{"formula": "TaVSi2As2", "sg": "P4mm", "xc": "optB88-vdW", "mean density of states in a window of roughly ±0.4 eV centred on EF [states/eV per atom]": 0.279}